Computed values

## clean p(2×2)-reconstructed Si(100) surface with asymmetric dimers, band of the Mo-O stretch of O bonded to Mo (one mode per cell) at the reacting site after the step MoO2Cl2 → MoO2Cl* + Cl*, in-plane cell area of 1.2 nm²
rev-vdW-DF2 results
remark: not checked against measurements; the product may have lower forms
infrared intensity (per cell, field normal to the surface): 68 km/mol

## SiO<sub>2</sub>(101) (α-cristobalite, 4.9 single silanols/nm²), band of the Si-O stretch of OH bonded to Hf and Si (mixed with the motion of the slab's own bonds; one mode per cell) at the reacting site after the step O-HfCl3* + H2S → O-HfCl2(SH)* + HCl (earlier: HfCl4 binds at O-H and loses Cl as HCl), in-plane cell area of 1.6 nm²
r2SCAN+rVV10 results
remark: not checked against measurements; the product may have lower forms
infrared intensity (per cell, field normal to the surface): 55 km/mol

## hydroxylated alpha-Al<sub>2</sub>O<sub>3</sub> (0001) carrying 15.3 × 10¹⁴ bridging OH/cm², band of the antisymmetric C-H stretch of CH3 bonded to N (the lower in wavenumber of 2 such; 2 modes per cell) at the reacting site after the step O-H* + SiMe2(NMe2)2 → O-SiMe2(NMe2)* + HNMe2, in-plane cell area of 1.4 nm²
rev-vdW-DF2 results
remark: not checked against measurements; the product may have lower forms
infrared intensity (per cell, field normal to the surface): 8.9 km/mol

## Ge(100)-(2×1) with coadsorbed OH and H (one pair per dimer, all OH along one edge of the dimer row), band of the rock of CH3 bonded to Si (mixed with the antisymmetric Si-C stretch of CH3 bonded to Si; the 3rd highest in wavenumber of 3 such; 3 modes per cell) at the reacting site after the step O-H* + SiMe3(NMe2) → O-SiMe3* + HNMe2, in-plane cell area of 1.3 nm²
DFT-PBEsol results
remark: not checked against measurements; the product may have lower forms
infrared intensity (per cell, field normal to the surface): 2.7 km/mol

## β-Si<sub>3</sub>N<sub>4</sub>(0001) with surface densities of 6.0 nm⁻² for NH<sub>2</sub> and 6.0 nm⁻² for NH, band of the antisymmetric N-H stretch of NH2 bonded to Hf and Si (mixed with the N-H stretch of weakly hydrogen-bonded NH bonded to two Si; one mode per cell) at the reacting site after the step N-H* + Hf(NMe2)4 → N-Hf(NMe2)3* + HNMe2, in-plane cell area of 1.5 nm²
DFT-PBEsol results
remark: not checked against measurements; the product may have lower forms
infrared intensity (per cell, field normal to the surface): 1.6 km/mol

## AlN(10-10) slab with a single H adsorbed on every top-layer N and a single NH<sub>2</sub> on every top-layer Al, band of the antisymmetric N-H stretch of weakly hydrogen-bonded NH2 bonded to Al (2 modes per cell) at the reacting site before the step N-H* + SiMe3(NMe2) → N-SiMe3* + HNMe2, in-plane cell area of 0.9 nm²
DFT-PBEsol results
remark: not checked against measurements
infrared intensity (per cell, field normal to the surface): 1.5 km/mol